First-principles data

| Compound | Space group | Theory | Theoretical electronic band gap [eV] |
|---|---|---|---|
| In2P2O7 | P21/c | hybrid DFT (HSE06) | 4.84 |
| CsBaHgF6 | Imma | hybrid DFT (HSE06) | 2.26 |